DFT results

According to r2SCAN+rVV10+SOC, LaPdGe2Si (I4mm) has a calculated band-gap energy of 0.00 eV.
According to BEEF-vdW, Zn3BiI3 (Pm) has a calculated lowest direct band-gap energy E_dir of 0.149 eV.
According to DFT-HSE06, Cs2Na2SeIBr (I4mm) has a calculated band-gap energy of 3.21 eV.
According to DFT-PBEsol, Hf2PdCu2 (I4/mmm) has a lowest ω_opt(Γ) (< 0 if imaginary) of 77.82 1/cm.